Simulation summary

NaTl$_{2}$GaF$_{6}$ in Fm$\bar{3}$m, No. 225 by HSE06 -> average volume per atom 15 Å3/atom
PbMnF6 in Fm-3m by r²SCAN -> formation enthalpy -2.6 eV per atom
HfGeTe in P4/nmm, No. 129, without spin polarization by GGA-PBE -> computed bandgap energy 0.0 eV
IrS$_{2}$ in C2/m, No. 12 by r²SCAN -> formation enthalpy -0.5 eV per atom [experiment: IrS2 (Pnma): formation enthalpy = -144.8 kJ/mol (298 K)]
MnRuO$_{4}$ in Cmmm, No. 65 by r²SCAN -> average volume per atom 10 Å3/atom
Mo2IrB6 in Cmcm by GGA-PBE -> density ρ 8.83 g/cm^3, ΔE vs. competing phases -14 meV per atom, cohesive energy 6.74 eV per atom, density of states at the Fermi energy 0.22 per eV per atom
CrTi2O4 in Fd-3m by r²SCAN -> computed bandgap energy 0.0 eV
TaNi$_{8}$ in I4/mmm, No. 139 by r²SCAN -> density ρ 10.76 g/cm^3, ΔE vs. competing phases 24 meV per atom, cohesive energy 5.15 eV per atom, density of states at the Fermi energy 1.07 per eV per atom